Computed values

compound; symmetry; theory; remark; result
orthorhombic VW4Mo4; Fmmm, no. 69; r2SCAN; -; "ρ_calc 13.94 g cm⁻³; energy relative to competing phases 7 meV/atom; cohesive energy 6.61 eV per atom; electronic density of states at the Fermi level N(E_F) 0.39 per eV per atom"
rhombohedral HfW6O12; R-3, no. 148; r2SCAN; -; magnetic moment 0.00 μB/atom
rhombohedral InAlTe2; R3m, no. 160; HSE06; -; "calculated smallest direct gap 1.61 eV; calculated electronic band gap E_g with SOC included 1.13 eV"
WTe7O24; R-3; r2SCAN; -; average volume per atom 11.7 A^3/atom
MgMn(BO3)2; R-3; r²SCAN+U; -; formation energy -2.54 eV per atom
Pr3Ge2Br; P-3m1; HSE06; 4f levels left out; calculated E_g 0.00 eV
monoclinic CuSeCl5; C2, no. 5; r²SCAN+U+rVV10; -; average volume per atom 23.6 A^3/atom
NdPdSn; P-62m; r2SCAN; -; "transport spin polarisation P_t (negative for minority spin) 0.00 %; lowest Drude plasma frequency in any crystal direction 2.17 eV; maximum plasma frequency over all directions 3.09 eV; ρλ product 32.9 10⁻¹⁶ Ω m²; ρλ along the best axis 21.3 10⁻¹⁶ Ω m²; resistivity times electron mean free path along the axis where the product is largest 45.4 10⁻¹⁶ Ω m²"